DFT results

| compound | symmetry | system | functional | remark | result |
|---|---|---|---|---|---|
| lepidocrocite (iron oxyhydroxide) | Cmc2₁, orthorhombic | - | r2SCAN+U+rVV10 and HSE06 | - | max. thickness-shear k² 8.7 %; maximum e31,f 0.66 C/m2; maximum harvesting FOM (e31,f)²/(ε_0ε_r) 4.4 GPa |
| Ge3 La1 Os1 | I4mm, tetragonal | - | PBEsol + spin-orbit coupling | - | plasma frequency along the a axis 3.1 eV; c-axis plasma frequency 4.4 eV |
| F6 Mn1 Na1 Rb2 | I4/mmm, tetragonal | at 300 K | r2SCAN+U | - | κph 1.6 W/m·K; lattice thermal conductivity κ_pure of isotopically pure material 1.6 W/m·K; κL at 100 nm grain size 1.4 W/m·K; thermal diffusivity due to phonons 0.67 mm²/s; constant-volume heat capacity 2.45 MJ/(m³ K); heat-capacity-weighted anharmonic linewidth-to-frequency ratio in percent 5.4 |
| As1 P1 | R3̄m, rhombohedral | - | r2SCAN+rVV10 | - | F_vib(50 K) 39 meV per atom; F_vib(100 K) 36 meV per atom; F_vib(200 K) 20 meV per atom; F_vib(298 K) -5 meV per atom; F_vib(600 K) -126 meV per atom; F_vib(1000 K) -344 meV per atom |
| Ag1 Au1 F6 | R3̄, rhombohedral | - | r2SCAN | without LO-TO splitting | ω_max(Γ) 582 1/cm |
| NiSeO4·H2O | C2/c | at 300 K | r2SCAN+U | - | cubic force at classical thermal amplitudes (% of harmonic) 17; percent 4-phonon contribution to τ⁻¹ of heat-carrying phonons 23; wave-like tunneling share of κL in percent 8 |
| C3 Ta2 V2 | C2/m, monoclinic | - | r2SCAN | - | one-dimensional rms displacement of Ta atoms at 298 K 0.050 angstrom; one-dimensional rms displacement of V atoms at 298 K 0.053 angstrom; one-dimensional rms displacement of C atoms at 298 K 0.058 angstrom |
| Cr1 Mn2 Se6 | C2/m, monoclinic | at 300 K | r2SCAN+rVV10 | metallic, and in good metals electrons carry most of the heat; the lattice part leaves out scattering by electrons, so may be too high | κph 12 W/m·K; lattice thermal conductivity κ_pure of isotopically pure material 13 W/m·K; κL at 100 nm grain size 7.5 W/m·K; thermal diffusivity due to phonons 6.8 mm²/s; constant-volume heat capacity 1.83 MJ/(m³ K); heat-capacity-weighted anharmonic linewidth-to-frequency ratio in percent 0.62 |